LAK + Boltzmann transport with a constant relaxation time predicts that LiTi3S6 in P-3m1, no. 164 (r2SCAN-relaxed structure) (remark: the same calculation in r2SCAN missed its lab check on Hall coefficients for a constant mean free path; without dispersion, so weakly bound layers or chains may lie too far apart; so anisotropic that a polycrystal's value can lie far from the mean; numerically unsure, as it hardly conducts in one direction) has an ordinary low-field Hall coefficient RH for B ∥ a at 295 K (negative for electrons) of -12.5 ×10⁻¹⁰ m³/C, an ordinary Hall resistivity per unit field ρH/B at 295 K for weak B along c (negative for electron-like conduction) of -5.74 ×10⁻¹⁰ m³/C and a direction-averaged initial slope dρ_H/dB of the ordinary Hall resistivity at 295 K (negative if electron-like) of -10.3 ×10⁻¹⁰ m³/C.
r2SCAN with spin–orbit coupling + Boltzmann transport with a constant relaxation time predicts that Hf3Cu4Ge2 in P-62m, no. 189 (r2SCAN-relaxed structure) (remark: the same calculation in r2SCAN missed its lab check on Hall coefficients for a constant mean free path) has an ordinary low-field Hall coefficient RH for B ∥ a at 295 K (negative for electrons) of -3.58 ×10⁻¹⁰ m³/C, an ordinary Hall resistivity per unit field ρH/B at 295 K for weak B along c (negative for electron-like conduction) of 2.27 ×10⁻¹⁰ m³/C and a direction-averaged initial slope dρ_H/dB of the ordinary Hall resistivity at 295 K (negative if electron-like) of -1.63 ×10⁻¹⁰ m³/C.
PBEsol + Boltzmann transport with a constant mean free path predicts that zirconium tritelluride (ZrTe3) in P21/m, no. 11 (r2SCAN cell and atomic positions, with c > a > b) (remark: the same calculation in r2SCAN missed its lab check; without dispersion, so weakly bound layers or chains may lie too far apart; a component's sign depends on the scattering that is assumed; so anisotropic that a polycrystal's value can lie far from the mean; numerically unsure, as it hardly conducts in one direction) has a direction-averaged initial slope dρ_H/dB of the ordinary Hall resistivity at 295 K (negative if electron-like) of -12.7 ×10⁻¹⁰ m³/C.
HSE06 + Boltzmann transport with a constant mean free path gives AuSb2 in Pa-3 (r2SCAN structure) (remark: the same calculation in r2SCAN missed its lab check) an ordinary RH at 295 K (low-field limit, negative if electron-like) of -1.03 ×10⁻¹⁰ m³/C.
r2SCAN with spin–orbit coupling + Boltzmann transport with a constant mean free path gives LaPtSi2 in Cmcm, no. 63 (r²SCAN meta-GGA geometry, axes labelled b, a, c from longest to shortest) (remark: the same calculation in r2SCAN missed its lab check; so anisotropic that a polycrystal's value can lie far from the mean) an ordinary low-field Hall coefficient RH for B ∥ a at 295 K (negative for electrons) of 3.12 ×10⁻¹⁰ m³/C, a low-field Hall coefficient R0 for H ∥ b at T = 295 K of 1.38 ×10⁻¹⁰ m³/C, an ordinary Hall resistivity per unit field ρH/B at 295 K for weak B along c (negative for electron-like conduction) of 3.60 ×10⁻¹⁰ m³/C and a direction-averaged initial slope dρ_H/dB of the ordinary Hall resistivity at 295 K (negative if electron-like) of 2.70 ×10⁻¹⁰ m³/C.
PBEsol + Boltzmann transport with a constant relaxation time predicts that LaIr3B2 in P6/mmm, no. 191 (r2SCAN-relaxed structure) (remark: the same calculation in r2SCAN missed its lab check on Hall coefficients for a constant mean free path; so anisotropic that a polycrystal's value can lie far from the mean) has an ordinary low-field Hall coefficient RH for B ∥ a at 295 K (negative for electrons) of 4.00 ×10⁻¹⁰ m³/C, an ordinary Hall resistivity per unit field ρH/B at 295 K for weak B along c (negative for electron-like conduction) of 5.12 ×10⁻¹⁰ m³/C and a direction-averaged initial slope dρ_H/dB of the ordinary Hall resistivity at 295 K (negative if electron-like) of 4.37 ×10⁻¹⁰ m³/C.
PBEsol + Boltzmann transport with a constant relaxation time gives HfNiP in Pnma, no. 62 (r2SCAN cell and atomic positions, with c > a > b) (remark: the same calculation in r2SCAN missed its lab check on Hall coefficients for a constant mean free path; a component's sign depends on the scattering that is assumed) an ordinary low-field Hall coefficient RH for B ∥ a at 295 K (negative for electrons) of 1.66 ×10⁻¹⁰ m³/C, a low-field Hall coefficient R0 for H ∥ b at T = 295 K of -0.689 ×10⁻¹⁰ m³/C, an ordinary Hall resistivity per unit field ρH/B at 295 K for weak B along c (negative for electron-like conduction) of 4.32 ×10⁻¹⁰ m³/C and a direction-averaged initial slope dρ_H/dB of the ordinary Hall resistivity at 295 K (negative if electron-like) of 1.76 ×10⁻¹⁰ m³/C.
r2SCAN + Boltzmann transport with a constant mean free path predicts that ScPdGa in Pnma, no. 62 (r2SCAN cell and atomic positions, with c > a > b) (remark: this method missed its lab check; a component's sign depends on the scattering that is assumed; the bands' parts of the mean Hall coefficient nearly cancel, so unequal scattering could change even its sign; so anisotropic that a polycrystal's value can lie far from the mean) has an ordinary low-field Hall coefficient RH for B ∥ a at 295 K (negative for electrons) of 3.73 ×10⁻¹⁰ m³/C, a low-field Hall coefficient R0 for H ∥ b at T = 295 K of -0.342 ×10⁻¹⁰ m³/C, an ordinary Hall resistivity per unit field ρH/B at 295 K for weak B along c (negative for electron-like conduction) of -0.703 ×10⁻¹⁰ m³/C and a direction-averaged initial slope dρ_H/dB of the ordinary Hall resistivity at 295 K (negative if electron-like) of 0.896 ×10⁻¹⁰ m³/C.
HSE06 + Boltzmann transport with a constant mean free path predicts that δ-AuSn in P63/mmc, no. 194 (r2SCAN-relaxed structure) (remark: the same calculation in r2SCAN missed its lab check) has an ordinary low-field Hall coefficient RH for B ∥ a at 295 K (negative for electrons) of -1.20 ×10⁻¹⁰ m³/C, an ordinary Hall resistivity per unit field ρH/B at 295 K for weak B along c (negative for electron-like conduction) of -2.02 ×10⁻¹⁰ m³/C and a direction-averaged initial slope dρ_H/dB of the ordinary Hall resistivity at 295 K (negative if electron-like) of -1.47 ×10⁻¹⁰ m³/C.
PBEsol + Boltzmann transport with a constant mean free path gives hexagonal zirconium monophosphide in P63/mmc, no. 194 (r2SCAN-relaxed structure) (remark: the same calculation in r2SCAN missed its lab check) an ordinary low-field Hall coefficient RH for B ∥ a at 295 K (negative for electrons) of -9.96 ×10⁻¹⁰ m³/C, an ordinary Hall resistivity per unit field ρH/B at 295 K for weak B along c (negative for electron-like conduction) of -6.30 ×10⁻¹⁰ m³/C and a direction-averaged initial slope dρ_H/dB of the ordinary Hall resistivity at 295 K (negative if electron-like) of -8.74 ×10⁻¹⁰ m³/C.
r2SCAN with spin–orbit coupling + Boltzmann transport with a constant relaxation time gives Laves phase RbBi2 (r2SCAN-relaxed structure) (remark: the same calculation in r2SCAN missed its lab check on Hall coefficients for a constant mean free path; without dispersion, so weakly bound layers or chains may lie too far apart) an ordinary RH at 295 K (low-field limit, negative if electron-like) of -0.628 ×10⁻¹⁰ m³/C.
r2SCAN with spin–orbit coupling + Boltzmann transport with a constant relaxation time gives NbRhP in Pnma, no. 62 (r2SCAN cell and atomic positions, with c > a > b) (remark: the same calculation in r2SCAN missed its lab check on Hall coefficients for a constant mean free path; a component's sign depends on the scattering that is assumed) an ordinary low-field Hall coefficient RH for B ∥ a at 295 K (negative for electrons) of 0.135 ×10⁻¹⁰ m³/C, a low-field Hall coefficient R0 for H ∥ b at T = 295 K of -4.00 ×10⁻¹⁰ m³/C, an ordinary Hall resistivity per unit field ρH/B at 295 K for weak B along c (negative for electron-like conduction) of 0.822 ×10⁻¹⁰ m³/C and a direction-averaged initial slope dρ_H/dB of the ordinary Hall resistivity at 295 K (negative if electron-like) of -1.02 ×10⁻¹⁰ m³/C.
r2SCAN + Boltzmann transport with a constant relaxation time gives γ-titanium monohydride in P42/mmc, no. 131 (r2SCAN-relaxed structure) (remark: this method missed its lab check on Hall coefficients for a constant mean free path; the lattice has imaginary phonons at 295 K in one or more functionals; a component's sign depends on the scattering that is assumed; so anisotropic that a polycrystal's value can lie far from the mean) an ordinary low-field Hall coefficient RH for B ∥ a at 295 K (negative for electrons) of -0.152 ×10⁻¹⁰ m³/C, an ordinary Hall resistivity per unit field ρH/B at 295 K for weak B along c (negative for electron-like conduction) of 1.64 ×10⁻¹⁰ m³/C and a direction-averaged initial slope dρ_H/dB of the ordinary Hall resistivity at 295 K (negative if electron-like) of 0.444 ×10⁻¹⁰ m³/C.
HSE06 + Boltzmann transport with a constant relaxation time predicts that Ta2Be17 in R-3m, no. 166 (r2SCAN-relaxed structure) (remark: the same calculation in r2SCAN missed its lab check on Hall coefficients for a constant mean free path) has an ordinary low-field Hall coefficient RH for B ∥ a at 295 K (negative for electrons) of 4.93 ×10⁻¹⁰ m³/C, an ordinary Hall resistivity per unit field ρH/B at 295 K for weak B along c (negative for electron-like conduction) of 1.02 ×10⁻¹⁰ m³/C and a direction-averaged initial slope dρ_H/dB of the ordinary Hall resistivity at 295 K (negative if electron-like) of 3.63 ×10⁻¹⁰ m³/C.
r2SCAN with spin–orbit coupling + Boltzmann transport with a constant mean free path predicts that YPdGa2 in Cmcm, no. 63 (r2SCAN-relaxed structure, a < c < b) (remark: the same calculation in r2SCAN missed its lab check) has an ordinary low-field Hall coefficient RH for B ∥ a at 295 K (negative for electrons) of 3.24 ×10⁻¹⁰ m³/C, a low-field Hall coefficient R0 for H ∥ b at T = 295 K of 5.72 ×10⁻¹⁰ m³/C, an ordinary Hall resistivity per unit field ρH/B at 295 K for weak B along c (negative for electron-like conduction) of 3.59 ×10⁻¹⁰ m³/C and a direction-averaged initial slope dρ_H/dB of the ordinary Hall resistivity at 295 K (negative if electron-like) of 4.19 ×10⁻¹⁰ m³/C.
r2SCAN + Boltzmann transport with a constant mean free path predicts that SrAu2In2 in Pnma, no. 62 (r2SCAN cell and atomic positions, with c > a > b) (remark: this method missed its lab check; the bands' parts of the mean Hall coefficient nearly cancel, so unequal scattering could change even its sign) has an ordinary low-field Hall coefficient RH for B ∥ a at 295 K (negative for electrons) of 0.129 ×10⁻¹⁰ m³/C, a low-field Hall coefficient R0 for H ∥ b at T = 295 K of 1.69 ×10⁻¹⁰ m³/C, an ordinary Hall resistivity per unit field ρH/B at 295 K for weak B along c (negative for electron-like conduction) of 0.825 ×10⁻¹⁰ m³/C and a direction-averaged initial slope dρ_H/dB of the ordinary Hall resistivity at 295 K (negative if electron-like) of 0.881 ×10⁻¹⁰ m³/C.
r2SCAN with spin–orbit coupling + Boltzmann transport with a constant relaxation time gives RhZn13 in C2/m, no. 12 (DFT structure at the r2SCAN level, a axis longest and c shortest) (remark: the same calculation in r2SCAN missed its lab check on Hall coefficients for a constant mean free path; a component's sign depends on the scattering that is assumed) a direction-averaged initial slope dρ_H/dB of the ordinary Hall resistivity at 295 K (negative if electron-like) of 1.74 ×10⁻¹⁰ m³/C.
r2SCAN + Boltzmann transport with a constant mean free path gives ScCo2Si2 in I4/mmm, no. 139 (r2SCAN-relaxed structure) (remark: this method missed its lab check; a component's sign depends on the scattering that is assumed) an ordinary low-field Hall coefficient RH for B ∥ a at 295 K (negative for electrons) of 3.68 ×10⁻¹⁰ m³/C, an ordinary Hall resistivity per unit field ρH/B at 295 K for weak B along c (negative for electron-like conduction) of -0.238 ×10⁻¹⁰ m³/C and a direction-averaged initial slope dρ_H/dB of the ordinary Hall resistivity at 295 K (negative if electron-like) of 2.37 ×10⁻¹⁰ m³/C.
r2SCAN + Boltzmann transport with a constant mean free path predicts that Ni3Sn4 in C2/m, no. 12 (r2SCAN-optimized geometry with lattice parameters b < c < a) (remark: this method missed its lab check; so anisotropic that a polycrystal's value can lie far from the mean) has a direction-averaged initial slope dρ_H/dB of the ordinary Hall resistivity at 295 K (negative if electron-like) of 3.40 ×10⁻¹⁰ m³/C.
r2SCAN with spin–orbit coupling + Boltzmann transport with a constant mean free path predicts that InTaS2 in P63/mmc, no. 194 (r2SCAN-relaxed structure) (remark: the same calculation in r2SCAN missed its lab check; without dispersion, so weakly bound layers or chains may lie too far apart; so anisotropic that a polycrystal's value can lie far from the mean) has an ordinary low-field Hall coefficient RH for B ∥ a at 295 K (negative for electrons) of 3.80 ×10⁻¹⁰ m³/C, an ordinary Hall resistivity per unit field ρH/B at 295 K for weak B along c (negative for electron-like conduction) of -2.54 ×10⁻¹⁰ m³/C and a direction-averaged initial slope dρ_H/dB of the ordinary Hall resistivity at 295 K (negative if electron-like) of 1.69 ×10⁻¹⁰ m³/C.
r2SCAN with spin–orbit coupling + Boltzmann transport with a constant mean free path gives BaMg2Ge2 in I4/mmm (r2SCAN structure) (remark: the same calculation in r2SCAN missed its lab check; the mean Hall coefficient's sign depends on the scattering that is assumed) an ordinary low-field Hall coefficient RH for B ∥ a at 295 K (negative for electrons) of 2.40 ×10⁻¹⁰ m³/C, an ordinary Hall resistivity per unit field ρH/B at 295 K for weak B along c (negative for electron-like conduction) of -2.44 ×10⁻¹⁰ m³/C and a direction-averaged initial slope dρ_H/dB of the ordinary Hall resistivity at 295 K (negative if electron-like) of 0.791 ×10⁻¹⁰ m³/C.
HSE06 + Boltzmann transport with a constant mean free path gives B2 MgAu in Pm-3m, no. 221 (r2SCAN-relaxed structure) (remark: the same calculation in r2SCAN missed its lab check) an ordinary RH at 295 K (low-field limit, negative if electron-like) of -0.247 ×10⁻¹⁰ m³/C.
r2SCAN + Boltzmann transport with a constant mean free path predicts that La2Zn3Ge6 in Cmcm, no. 63 (r²SCAN meta-GGA geometry, axes labelled b, a, c from longest to shortest) (remark: this method missed its lab check; the bands' parts of the mean Hall coefficient nearly cancel, so unequal scattering could change even its sign; so anisotropic that a polycrystal's value can lie far from the mean) has an ordinary low-field Hall coefficient RH for B ∥ a at 295 K (negative for electrons) of -15.9 ×10⁻¹⁰ m³/C, a low-field Hall coefficient R0 for H ∥ b at T = 295 K of 12.2 ×10⁻¹⁰ m³/C, an ordinary Hall resistivity per unit field ρH/B at 295 K for weak B along c (negative for electron-like conduction) of -24.1 ×10⁻¹⁰ m³/C and a direction-averaged initial slope dρ_H/dB of the ordinary Hall resistivity at 295 K (negative if electron-like) of -9.27 ×10⁻¹⁰ m³/C.
HSE06 + Boltzmann transport with a constant mean free path predicts that Tl in P63/mmc (r2SCAN structure) (remark: the same calculation in r2SCAN missed its lab check) has an ordinary low-field Hall coefficient RH for B ∥ a at 295 K (negative for electrons) of -1.35 ×10⁻¹⁰ m³/C, an ordinary Hall resistivity per unit field ρH/B at 295 K for weak B along c (negative for electron-like conduction) of -1.75 ×10⁻¹⁰ m³/C and a direction-averaged initial slope dρ_H/dB of the ordinary Hall resistivity at 295 K (negative if electron-like) of -1.48 ×10⁻¹⁰ m³/C.
HSE06 + Boltzmann transport with a constant mean free path gives Hf3Sb in I-4, no. 82 (r2SCAN-relaxed structure) (remark: the same calculation in r2SCAN missed its lab check; so anisotropic that a polycrystal's value can lie far from the mean) an ordinary low-field Hall coefficient RH for B ∥ a at 295 K (negative for electrons) of -11.0 ×10⁻¹⁰ m³/C, an ordinary Hall resistivity per unit field ρH/B at 295 K for weak B along c (negative for electron-like conduction) of -13.9 ×10⁻¹⁰ m³/C and a direction-averaged initial slope dρ_H/dB of the ordinary Hall resistivity at 295 K (negative if electron-like) of -11.9 ×10⁻¹⁰ m³/C.
LAK + Boltzmann transport with a constant relaxation time gives YAu3 in Pmmn, no. 59 (r2SCAN-relaxed structure, a < c < b) (remark: the same calculation in r2SCAN missed its lab check on Hall coefficients for a constant mean free path; the mean Hall coefficient's sign depends on the scattering that is assumed) an ordinary low-field Hall coefficient RH for B ∥ a at 295 K (negative for electrons) of -3.51 ×10⁻¹⁰ m³/C, a low-field Hall coefficient R0 for H ∥ b at T = 295 K of -3.06 ×10⁻¹⁰ m³/C, an ordinary Hall resistivity per unit field ρH/B at 295 K for weak B along c (negative for electron-like conduction) of 1.20 ×10⁻¹⁰ m³/C and a direction-averaged initial slope dρ_H/dB of the ordinary Hall resistivity at 295 K (negative if electron-like) of -1.79 ×10⁻¹⁰ m³/C.
LAK + Boltzmann transport with a constant mean free path predicts that Li13Sn5 in P-3m1, no. 164 (r2SCAN-relaxed structure) (remark: the same calculation in r2SCAN missed its lab check; so anisotropic that a polycrystal's value can lie far from the mean) has an ordinary low-field Hall coefficient RH for B ∥ a at 295 K (negative for electrons) of 4.87 ×10⁻¹⁰ m³/C, an ordinary Hall resistivity per unit field ρH/B at 295 K for weak B along c (negative for electron-like conduction) of 2.50 ×10⁻¹⁰ m³/C and a direction-averaged initial slope dρ_H/dB of the ordinary Hall resistivity at 295 K (negative if electron-like) of 4.08 ×10⁻¹⁰ m³/C.
r2SCAN with spin–orbit coupling + Boltzmann transport with a constant mean free path predicts that hafnium dodecaboride (HfB12) in Fm-3m, no. 225 (r2SCAN-relaxed structure) (remark: the same calculation in r2SCAN missed its lab check) has an ordinary RH at 295 K (low-field limit, negative if electron-like) of -2.28 ×10⁻¹⁰ m³/C.
LAK + Boltzmann transport with a constant mean free path predicts that Sc3Cu4Ge4 in Immm, no. 71 (relaxed using the r2SCAN functional, a the shortest axis and c the longest) (remark: the same calculation in r2SCAN missed its lab check; a component's sign depends on the scattering that is assumed; so anisotropic that a polycrystal's value can lie far from the mean) has an ordinary low-field Hall coefficient RH for B ∥ a at 295 K (negative for electrons) of 8.00 ×10⁻¹⁰ m³/C, a low-field Hall coefficient R0 for H ∥ b at T = 295 K of 5.23 ×10⁻¹⁰ m³/C, an ordinary Hall resistivity per unit field ρH/B at 295 K for weak B along c (negative for electron-like conduction) of 11.6 ×10⁻¹⁰ m³/C and a direction-averaged initial slope dρ_H/dB of the ordinary Hall resistivity at 295 K (negative if electron-like) of 8.27 ×10⁻¹⁰ m³/C.
LAK + Boltzmann transport with a constant mean free path gives ZrNiSi in Pnma, no. 62 (r2SCAN cell and atomic positions, with c > a > b) (remark: the same calculation in r2SCAN missed its lab check) an ordinary low-field Hall coefficient RH for B ∥ a at 295 K (negative for electrons) of -120 ×10⁻¹⁰ m³/C, a low-field Hall coefficient R0 for H ∥ b at T = 295 K of 15.7 ×10⁻¹⁰ m³/C, an ordinary Hall resistivity per unit field ρH/B at 295 K for weak B along c (negative for electron-like conduction) of 56.5 ×10⁻¹⁰ m³/C and a direction-averaged initial slope dρ_H/dB of the ordinary Hall resistivity at 295 K (negative if electron-like) of -15.8 ×10⁻¹⁰ m³/C.
PBEsol + Boltzmann transport with a constant mean free path gives BaRu2P2 in I4/mmm, no. 139 (r2SCAN-relaxed structure) (remark: the same calculation in r2SCAN missed its lab check) an ordinary low-field Hall coefficient RH for B ∥ a at 295 K (negative for electrons) of 4.63 ×10⁻¹⁰ m³/C, an ordinary Hall resistivity per unit field ρH/B at 295 K for weak B along c (negative for electron-like conduction) of -2.94 ×10⁻¹⁰ m³/C and a direction-averaged initial slope dρ_H/dB of the ordinary Hall resistivity at 295 K (negative if electron-like) of 2.11 ×10⁻¹⁰ m³/C.
HSE06 + Boltzmann transport with a constant mean free path predicts that Cs2AgAuCl6 in Fm-3m, no. 225 (r2SCAN-relaxed structure) (remark: the same calculation in r2SCAN missed its lab check; without dispersion, so weakly bound layers or chains may lie too far apart; the mean Hall coefficient's sign depends on the scattering that is assumed) has an ordinary RH at 295 K (low-field limit, negative if electron-like) of -5.63 ×10⁻¹⁰ m³/C.